Within DFT-PBEsol, Mo_Ni at the Σ5(310)[001] STGB in NiAl (CsCl structure) (1.29 solute atoms per nm²) (remark: not checked against measurements) is found to have a segregation energy from the same sort of site in bulk NiAl (negative if bound) (most stable site) of -1.17 eV.